Y2Ni4IrAs3 [P-4m2, tetragonal]; r2SCAN; As 4s orbital occupancy per atom: 1.6; DOS-weighted average of E − EF over occupied As 4s states: -12.38 eV; As 4p orbital occupancy per atom: 3.8; DOS-weighted average of E − EF over occupied As 4p states: -4.72 eV
Pu2C3-type thorium sesquicarbide; r2SCAN; Th 6d orbital occupancy per atom: 2.3; DOS-weighted average of E − EF over occupied Th 6d states: -3.14 eV; Th 5f orbital occupancy per atom: 0.6; DOS-weighted average of E − EF over occupied Th 5f states: -1.78 eV; C 2p orbital occupancy per atom: 3.0; DOS-weighted average of E − EF over occupied C 2p states: -3.93 eV
CsTlTcCl6 [P-31c, trigonal]; r2SCAN+rVV10; Cs 5p orbital occupancy per atom: 6.0; centroid of the occupied Cs 5p PDOS (E_VBM = 0): -6.76 eV; Tl 6s orbital occupancy per atom: 2.0; centroid of the occupied Tl 6s PDOS (E_VBM = 0): -3.21 eV; Tl 6p orbital occupancy per atom: 0.7; Tc 4d orbital occupancy per atom: 5.1
C9H22ClNO6 [P-1, triclinic]; r2SCAN+rVV10; N 2p orbital occupancy per atom: 3.4; centroid of the occupied N 2p PDOS (E_VBM = 0): -6.60 eV; Cl 3p orbital occupancy per atom: 5.6; centroid of the occupied Cl 3p PDOS (E_VBM = 0): -0.78 eV
LuRh [Pm-3m]; r2SCAN; Lu 5d orbital occupancy per atom: 2.0; DOS-weighted average of E − EF over occupied Lu 5d states: -2.83 eV; Lu 4f orbital occupancy per atom: 14; DOS-weighted average of E − EF over occupied Lu 4f states: -4.60 eV; Rh 4d orbital occupancy per atom: 8.4; DOS-weighted average of E − EF over occupied Rh 4d states: -2.72 eV
GaGeO3 [P-31m]; r2SCAN; Ga 4s orbital occupancy per atom: 0.5; centroid of the occupied Ga 4s PDOS (E_VBM = 0): -6.25 eV; Ga 4p orbital occupancy per atom: 0.7; centroid of the occupied Ga 4p PDOS (E_VBM = 0): -4.25 eV; Ge 4s orbital occupancy per atom: 0.8; centroid of the occupied Ge 4s PDOS (E_VBM = 0): -7.49 eV
CeNi9Si2 [I41/amd]; r2SCAN; Ce 5d orbital occupancy per atom: 2.7; DOS-weighted average of E − EF over occupied Ce 5d states: -3.02 eV; Ce 4f orbital occupancy per atom: 1.0; DOS-weighted average of E − EF over occupied Ce 4f states: -1.13 eV; Ni 3d orbital occupancy per atom: 8.9; DOS-weighted average of E − EF over occupied Ni 3d states: -2.11 eV
CsLiTlI3 [Cmcm, orthorhombic]; r2SCAN+rVV10; Cs 5p orbital occupancy per atom: 6.0; centroid of the occupied Cs 5p PDOS (E_VBM = 0): -7.91 eV; Tl 6s orbital occupancy per atom: 2.0; centroid of the occupied Tl 6s PDOS (E_VBM = 0): -3.92 eV; Tl 6p orbital occupancy per atom: 1.0; I 5p orbital occupancy per atom: 5.5
NbSeBr3 [P2/c, monoclinic]; r2SCAN+rVV10; Nb 4d orbital occupancy per atom: 3.9; Se 4p orbital occupancy per atom: 4.0; centroid of the occupied Se 4p PDOS (E_VBM = 0): -3.47 eV; Br 4p orbital occupancy per atom: 5.3; centroid of the occupied Br 4p PDOS (E_VBM = 0): -2.95 eV
Sr2Pd4Sn3Si [P-4m2]; r2SCAN; Si 3p orbital occupancy per atom: 3.0; DOS-weighted average of E − EF over occupied Si 3p states: -2.82 eV
TaCu3Zn2 [P4/mmm, tetragonal]; r2SCAN; Ta 5d orbital occupancy per atom: 4.3; DOS-weighted average of E − EF over occupied Ta 5d states: -2.25 eV; Cu 3d orbital occupancy per atom: 9.7; DOS-weighted average of E − EF over occupied Cu 3d states: -3.39 eV; Zn 3d orbital occupancy per atom: 10; DOS-weighted average of E − EF over occupied Zn 3d states: -7.65 eV
La5Pt5Au2 [C2/m, monoclinic]; r2SCAN; Au 5d orbital occupancy per atom: 9.6; DOS-weighted average of E − EF over occupied Au 5d states: -5.06 eV
CsRe(CN)3 [Fm-3m, cubic]; r2SCAN; Cs 5p orbital occupancy per atom: 6.0; DOS-weighted average of E − EF over occupied Cs 5p states: -9.54 eV; Re 5d orbital occupancy per atom: 5.5; DOS-weighted average of E − EF over occupied Re 5d states: -3.79 eV; C 2p orbital occupancy per atom: 2.6; DOS-weighted average of E − EF over occupied C 2p states: -5.53 eV
La2Rh2Au3 [C2/m, monoclinic]; r2SCAN; La 5d orbital occupancy per atom: 2.1; DOS-weighted average of E − EF over occupied La 5d states: -2.72 eV; La 4f orbital occupancy per atom: 0.2; DOS-weighted average of E − EF over occupied La 4f states: -2.00 eV; Rh 4d orbital occupancy per atom: 8.4; DOS-weighted average of E − EF over occupied Rh 4d states: -2.17 eV
PbGa2UCl8 [P2/m, monoclinic]; r2SCAN+rVV10; Pb 6s orbital occupancy per atom: 2.0; centroid of the occupied Pb 6s PDOS (E_VBM = 0): -7.23 eV; Pb 6p orbital occupancy per atom: 1.2; Ga 4s orbital occupancy per atom: 1.9; centroid of the occupied Ga 4s PDOS (E_VBM = 0): -2.92 eV; Ga 4p orbital occupancy per atom: 0.8
Cu3Au3Zn8 [P-1, triclinic]; r2SCAN; Cu 3d orbital occupancy per atom: 9.8; DOS-weighted average of E − EF over occupied Cu 3d states: -3.10 eV; Au 5d orbital occupancy per atom: 9.8; DOS-weighted average of E − EF over occupied Au 5d states: -5.00 eV; Zn 3d orbital occupancy per atom: 10; DOS-weighted average of E − EF over occupied Zn 3d states: -7.75 eV
Ti3MoC4 [I4/mmm, tetragonal]; r2SCAN; Ti 3d orbital occupancy per atom: 2.7; Mo 4d orbital occupancy per atom: 4.8; C 2p orbital occupancy per atom: 3.3; DOS-weighted average of E − EF over occupied C 2p states: -3.91 eV
Sr2NiZn2 [C2/m]; r2SCAN; Ni 3d orbital occupancy per atom: 9.2; DOS-weighted average of E − EF over occupied Ni 3d states: -1.43 eV; Zn 3d orbital occupancy per atom: 10; DOS-weighted average of E − EF over occupied Zn 3d states: -7.37 eV
C16H13BrO2S [P-1, triclinic]; r2SCAN+rVV10; S 3p orbital occupancy per atom: 2.8; centroid of the occupied S 3p PDOS (E_VBM = 0): -5.30 eV; Br 4p orbital occupancy per atom: 5.0; centroid of the occupied Br 4p PDOS (E_VBM = 0): -2.62 eV
titanium pyroarsenate [C2/c, monoclinic]; r2SCAN; Ti 3d orbital occupancy per atom: 1.9; centroid of the occupied Ti 3d PDOS (E_VBM = 0): -3.31 eV; As 4s orbital occupancy per atom: 0.5; centroid of the occupied As 4s PDOS (E_VBM = 0): -8.71 eV; As 4p orbital occupancy per atom: 1.1; centroid of the occupied As 4p PDOS (E_VBM = 0): -4.81 eV
Pd3InSn2 [P21/m, monoclinic]; r2SCAN; Sn 5s orbital occupancy per atom: 1.4; DOS-weighted average of E − EF over occupied Sn 5s states: -7.59 eV; Sn 5p orbital occupancy per atom: 2.5; DOS-weighted average of E − EF over occupied Sn 5p states: -3.65 eV
ScTe2 [Cmcm, orthorhombic]; r2SCAN+rVV10; Sc 3d orbital occupancy per atom: 1.7; DOS-weighted average of E − EF over occupied Sc 3d states: -2.58 eV; Te 5s orbital occupancy per atom: 1.8; DOS-weighted average of E − EF over occupied Te 5s states: -11.22 eV; Te 5p orbital occupancy per atom: 4.5; DOS-weighted average of E − EF over occupied Te 5p states: -2.79 eV
Pb2AcUS6 [R3]; r2SCAN+rVV10; U 6d orbital occupancy per atom: 2.6; U 5f orbital occupancy per atom: 2.8; centroid of the occupied U 5f PDOS (E_VBM = 0): -0.82 eV; S 3p orbital occupancy per atom: 4.5; centroid of the occupied S 3p PDOS (E_VBM = 0): -1.92 eV
Ca3AgAu3 [Imm2, orthorhombic]; r2SCAN; Ag 4d orbital occupancy per atom: 9.9; DOS-weighted average of E − EF over occupied Ag 4d states: -4.98 eV; Au 5d orbital occupancy per atom: 9.8; DOS-weighted average of E − EF over occupied Au 5d states: -4.67 eV